{"formula": "MoSi2-type Au2Al", "sg": "I4/mmm", "case": "Fe substituting for Al, 1 in 9", "xc": "r2SCAN+rVV10", "density of states within about 0.4 eV of the Fermi level [states/eV per atom]": 0.248, "spin polarisation near the Fermi level [%]": -7.52, "net spin moment of the cell [μB]": 3.679, "largest spin moment on one atom [μB]": 3.368}